First-principles data

tetragonal Sc8GeAs5 (#82) by LDA => electronic density of states near the Fermi level (within about 0.4 eV) 0.876 states/eV per atom
monoclinic Pt4Cu3Al (#12), cobalt substitutional on platinum (Co_Pt), sublattice concentration 1/16 by optPBE-vdW => electronic density of states near the Fermi level (within about 0.4 eV) 0.508 states/eV per atom, spin polarization around the Fermi energy -19.61 %, total spin magnetic moment of the cell 1.764 Bohr magnetons, largest on-site spin moment 1.572 Bohr magnetons
tetragonal La3Ni2N3P2 (#139) by r2SCAN => electronic density of states near the Fermi level (within about 0.4 eV) 0.290 states/eV per atom
Ru2B3 (P63/mmc) by N12 => electronic density of states near the Fermi level (within about 0.4 eV) 0.220 states/eV per atom
hexagonal Sc2ZrAl6 (#191) by LDA => electronic density of states near the Fermi level (within about 0.4 eV) 0.383 states/eV per atom
tetragonal Ca2Ir2GeSi (#99), neutral iridium on the germanium site (Ir_Ge), supercell of 24 atoms by HSE06 => electronic density of states near the Fermi level (within about 0.4 eV) 0.328 states/eV per atom
hexagonal BaMo3Se3 (#176) by PBEsol => electronic density of states near the Fermi level (within about 0.4 eV) 0.462 states/eV per atom
hexagonal Nb3S4 (#176), gadolinium substitutional on niobium (Gd_Nb), sublattice concentration 1/12 by BEEF-vdW => electronic density of states near the Fermi level (within about 0.4 eV) 0.391 states/eV per atom, spin polarization around the Fermi energy -0.77 %, total spin magnetic moment of the cell 6.898 Bohr magnetons, largest on-site spin moment 6.717 Bohr magnetons
VSi2 (I4/mmm), neutral V-on-Si antisite, 27-atom cell by optB88-vdW => electronic density of states near the Fermi level (within about 0.4 eV) 0.498 states/eV per atom
monoclinic Sr6AuN (#12) by rev-vdW-DF2 => electronic density of states near the Fermi level (within about 0.4 eV) 0.772 states/eV per atom
TaNb3Co4 (Pm) by HSE06 => electronic density of states near the Fermi level (within about 0.4 eV) 0.405 states/eV per atom
tetragonal V3Al (#123), chromium substitutional on vanadium (Cr_V) (9-fold site), sublattice concentration 1/24 by r2SCAN => electronic density of states near the Fermi level (within about 0.4 eV) 0.826 states/eV per atom
orthorhombic Hf2ZrPt3Al3 (#38) by r2SCAN (remark: doubtful: the cells may differ in a second way, such as a distortion that only some of them made, so their differences needn't come from the stated change) => electronic density of states near the Fermi level (within about 0.4 eV) 0.558 states/eV per atom
1T-silicon ditelluride by MS0 => electronic density of states near the Fermi level (within about 0.4 eV) 0.382 states/eV per atom
TaNb7C4 (P-1), far pair by PBEsol => electronic density of states near the Fermi level (within about 0.4 eV) 0.465 states/eV per atom
monoclinic ZrCo3Si2 (#12) by HSE06 => electronic density of states near the Fermi level (within about 0.4 eV) 0.369 states/eV per atom
BaPt2In (P63/mmc), Rb substituting for Ba, 1 in 8 by HSE06 => electronic density of states near the Fermi level (within about 0.4 eV) 0.331 states/eV per atom
tetragonal Fe4Pd5 (#139) by HSE06 => electronic density of states near the Fermi level (within about 0.4 eV) 0.377 states/eV per atom, spin polarization around the Fermi energy -44.31 %, largest on-site spin moment 3.555 Bohr magnetons
Nb2RuB2 (P4/mnc), Ga substituting for B, 1 in 16 by HSE06 => electronic density of states near the Fermi level (within about 0.4 eV) 0.398 states/eV per atom
monoclinic BaCu4P2 (#12), selenium substitutional on phosphorus (Se_P), sublattice concentration 1/10 by r2SCAN+SOC => electronic density of states near the Fermi level (within about 0.4 eV) 0.315 states/eV per atom
Hf2NbTe6, two-dimensional crystal by r2SCAN => electronic density of states near the Fermi level (within about 0.4 eV) 0.477 states/eV per atom
tetragonal LaY2InO (#123), neutral boron interstitial defect (B_i), supercell of 30 atoms by HSE06 => electronic density of states near the Fermi level (within about 0.4 eV) 0.477 states/eV per atom
W (tungsten), substitutional lithium impurity (Li_W), sublattice concentration 1/32 by r2SCAN+SOC => electronic density of states near the Fermi level (within about 0.4 eV) 0.381 states/eV per atom
tetragonal RhPd2In4 (#139), neutral palladium-site vacancy (V_Pd), supercell of 28 atoms by r2SCAN => electronic density of states near the Fermi level (within about 0.4 eV) 0.463 states/eV per atom